[PBEsol ΔSCF on r2SCAN+rVV10 geometries] hydroxylated monoclinic HfO2 (-111) facet with 2.3 terminal OH and 2.3 μ-OH groups per nm², surface Hf atom (bonded to 6 O, and to O of the adsorbate; 1.5 Å below the adsorbate-free surface's top heavy atom) beside intact adsorbed AlMe2(OiPr), coverage = 0.76/nm2 (remark: its lab check passed, but had no case like this; its calibration, in a metal, may not carry over; less sure for a transition metal in a compound): E_B(Hf 4f7/2) (adsorbate-free surface E_vac = 0, calibrated to one experimental line) = 21.10 eV